First-principles data

- RbNa2Th6Mg8P8N6H in R3m: r2SCAN+rVV10 net magnetic moment 0.00 μB per atom
- tetragonal Pd2AuAl in P4/mmm, no. 123: r²SCAN net magnetic moment 0.00 μB per atom
- Ba4Te3 in R-3m: r²SCAN net magnetic moment 0.00 μB per atom
- tetragonal ordered CdTe0.5S0.5 in P-4m2, no. 115: HSE06 net magnetic moment 0.00 μB per atom
- monoclinic Ca2Ge3O8 in C2/m, no. 12: HSE06 net magnetic moment 0.00 μB per atom
- Li3N in Pm-3m: HSE06 net magnetic moment 0.00 μB per atom
- triclinic Li4Cu(C6H4O3N)4(OH)·3H2O in P1, no. 1: r2SCAN+D4 net magnetic moment 0.00 μB per atom
- AgAl12 in R-3: r²SCAN net magnetic moment 0.00 μB per atom
- TlAc3O6 in R-3: r²SCAN net magnetic moment 0.00 μB per atom
- triclinic Ba7Sb2Te4 in P1, no. 1: r2SCAN+rVV10 net magnetic moment 0.00 μB per atom
- rhombohedral Ir7As5Te3Se8 in R3, no. 146: r2SCAN+rVV10 net magnetic moment 0.00 μB per atom
- In5Ga2AlAs8 in P-4: HSE06 net magnetic moment 0.00 μB per atom
- CeUSb2 in P4/mmm: r²SCAN (remark: the magnetic order is undecided) net magnetic moment 0.97 μB per atom
- trigonal TlCuZn10S12 in P3, no. 143: r2SCANh net magnetic moment 0.00 μB per atom
- HfNi2Pt in P4/mmm: r²SCAN net magnetic moment 0.00 μB per atom
- orthorhombic ScHf3O6 in Cmm2, no. 35: r²SCAN net magnetic moment 0.00 μB per atom